{"formula": "Ca2VO4", "sg": "Pbam", "xc": "GW (G0W0 from r2SCAN)", "energy separation between the spin-up and spin-down conduction band minima [eV]": 0.51}
{"formula": "CrBO3", "sg": "R-3c", "xc": "GW (G0W0 from r2SCAN)", "energy separation between the spin-up and spin-down conduction band minima [eV]": 0.35}